one monolayer of SiGeS$_{2}$ in the SnS structure type, oriented with Si,S above and Ge,S below (homogeneous polarization reversal with the lattice held fixed) was studied in HSE06 on r²SCAN+rVV10 geometries (remark: not checked against measurements; not at this method's own saddle), where its energy barrier ΔE for ferroelectric switching equals 924.40 meV per 4-atom cell.
an SnS-type monolayer of SiTe (uniform polarization reversal at fixed lattice) was studied in DFT (r2SCAN) (remark: not checked against measurements; the gap closes away from the polar form, so it's sensitive to the k-mesh), where its energy barrier ΔE for ferroelectric switching equals 150.46 meV per 4-atom cell.